Computed values

- theta-CuAl2, Co dopant on a Cu site: RPBE (remark: not checked against measurements) lowest principal value of the elastic dipole (positive if it expands the crystal) -3.1 eV, middle principal value of the elastic dipole (positive if it expands the crystal) -2.0 eV, highest principal value of the elastic dipole (positive if it expands the crystal) -2.0 eV